Calculated properties

Ti$_{2}$Cu$_{3}$Al$_{3}$ (space group Pmmm, orthorhombic), neutral vacant aluminum site (site 2 of 3), 32-atom supercell / r2SCAN+D3(BJ)-ATM / density of states N(E) averaged over approximately E$_{F}$ ± 0.4 eV: 0.692 states/eV per atom